Calculated properties

Formula; Symmetry; Case; Method; Remark; Specific surface energy [J/m²]
PtNiGe2; Pmn21; (100) surface, 3.6 Å film; PBEsol; -; 1.16
MnV2(0001) slab; P-3m1; 13.0 Å thick film; PBE; doubtful; 2.80